Calculated properties

DFT (r2SCAN) run on TiTa3N4 [Pm-3m], (221) surface, ending in Ta2N2 over TiTaN2 and, on the other side, ending in TiTaN2 over Ta2N2 finished: mean surface energy = 2.18 J/m², mean tensile surface stress averaged over directions = 1.0 N/m
DFT (r2SCAN) run on Mn7Pd9 [I4/mmm], (101) surface, ending in Mn2Pd2 over 2 Pd and, on the other side, ending in 2 Pd over 2 Mn finished: mean surface energy = 1.82 J/m², mean tensile surface stress averaged over directions = 1.0 N/m
r²SCAN+U+rVV10 run on alpha-CoC2O4·2H2O, (20-1) slab, outermost layer 2 H, subsurface O and, on the other side, outermost layer CoC2O4, subsurface 2 H finished: mean surface energy = 0.37 J/m², mean tensile surface stress averaged over directions = 0.6 N/m
DFT (r2SCAN) run on IrSb [P63/mmc], (0001) surface, ending in Sb over Ir and, on the other side, ending in Ir over Sb finished: mean surface energy = 1.77 J/m², mean tensile surface stress averaged over directions = 2.2 N/m
DFT (r2SCAN) run on F3 Mg3 N1 [Pm-3m], (210) slab, outermost layer Mg2NF, subsurface MgF2 and, on the other side, outermost layer MgF2, subsurface Mg2NF finished: mean surface energy = 1.40 J/m², filled surface states above valence top = 1.25 eV, empty surface states below conduction bottom = 1.41 eV, mean tensile surface stress averaged over directions = 1.1 N/m
DFT (r2SCAN) run on HgAl2S4 [I-4], (001) surface, ending in half a plane of Al over 2 S finished: mean surface energy = 0.65 J/m², filled surface states above valence top = 1.10 eV, mean tensile surface stress averaged over directions = -0.5 N/m
DFT (r2SCAN) run on VNi4P16 [C2/c], (100) surface, ending in 2 P over P and, on the other side, ending in P over P and 2 Ni finished: mean surface energy = 0.91 J/m², mean tensile surface stress averaged over directions = 2.2 N/m
DFT (r2SCAN) run on La2NiRhGe4 (lanthanum nickel rhodium germanide) [Amm2], (001) slab, outermost layer a half layer of Ge, subsurface Ge and La and, on the other side, outermost layer a half layer of Ge, subsurface La finished: mean surface energy = 1.44 J/m², mean tensile surface stress averaged over directions = 0.5 N/m